Simulation summary

## NiFe2(PO4)2 (space group P21/c)
r²SCAN+U results
volume: 11.4 Å³ per atom

## Hf15Pb6C10 (space group P-3m1)
r2SCAN meta-GGA results
density: 12.91 g/cm³
energy above competing phases: 14 meV/atom
cohesive energy: 6.91 eV/atom
states at Fermi level: 0.31 per eV per atom